OFR2 predicts that ZrTi5Ge3 (Amm2, orthorhombic) has an electronic DOS in a window of about ±0.4 eV centered on the Fermi energy of 0.724 states/eV per atom. r2SCAN predicts that an isolated sheet of YSiTe3 has an ionization energy of 5.99 eV. rMS-RPBEl predicts that Hf4ZrAl (P-6, hexagonal) has a formation energy of -0.12 eV per atom. PBEsol gives the (100) surface of SrNi2Si2N (I4/mmm) (3.8 Å film) a γ_surf of 1.53 J/m^2. r2SCAN predicts that Ir3Rh2 (I4/mmm, tetragonal) has an atomic volume of 14.0 Å3/atom. MACE-MPA-0 (machine-learned potential) predicts that the (10-10) surface of CrFe3Sb4 (P-3m1, trigonal) (3.4-Å-thick slab) has a γ_surf of 0.88 J/m^2. M11-L predicts that 2H-TaS2 (P63/mmc) (remark: doubtful: the cell's symmetry or starting geometry may have kept it from a lower structure) has an electronic DOS in a window of about ±0.4 eV centered on the Fermi energy of 0.665 states/eV per atom. OFR2 predicts that a neutral Y self-interstitial in LaYPS (R3m, rhombohedral) (periodic cell with 52 atoms) has an electronic DOS in a window of about ±0.4 eV centered on the Fermi energy of 0.405 states/eV per atom. PBEsol predicts that ordered Zr0.8Ti0.2C (I4/mmm, tetragonal) has a lowest zone-center optical phonon frequency (negative if imaginary) of 125.5 cm^-1. LDA predicts that a Hg-on-In substitution (site 2 of 4) in In7AsSb6 (I-4m2, tetragonal) (1 in every 14 substituted) (remark: doubtful: it includes the strain energy of another functional's geometry) has a substitution energy of 0.66 eV. HSE06 gives a neutral missing Zn atom in V4ZnC2S (P-6m2, hexagonal) (pure-element reservoirs, 32-atom supercell) (remark: doubtful: it includes the strain energy of another functional's geometry) a formation enthalpy of 2.36 eV. LDA predicts that the (1 0 0) surface of La3Cu2Sn2 (Immm, orthorhombic) (4.4-Å-thick slab) (remark: doubtful: it includes the strain energy of another functional's geometry) has a γ_surf of 1.09 J/m^2.